{"formula": "bare Cu(111) versus β-Si3N4(0001) with 6.0 OH and 6.0 NH per nm²", "case": "initial uptake of HfI4 with no inhibitor, precursor at 10 Pa", "xc": "transition-state theory on r2SCAN+rVV10 (no better than guessing on published processes)", "remark": "this method missed its lab check on sticking probabilities; first steps on ideal surfaces, not a film's selectivity; the slab has a lower form; this approach missed its lab check on selectivity; uptake on Cu(111) may be too high; uptake on hydroxylated Si3N4 may be too low", "log₁₀ of the uptake-rate ratio of Cu(111) to hydroxylated Si3N4 at 250 °C": 5.6, "log₁₀ of the uptake-rate ratio of Cu(111) to hydroxylated Si3N4 at 350 °C": 5.5}